{"formula": "H2O adsorbed on the Mo(321) surface precovered with 1.2 × 10^14 C6H6/cm²", "case": "1.67 nm² cell", "xc": "rev-vdW-DF2", "minimum adsorbate–surface O–Mo distance [angstrom]": 2.31, "maximum O-H bond length within the adsorbate [angstrom]": 1.00}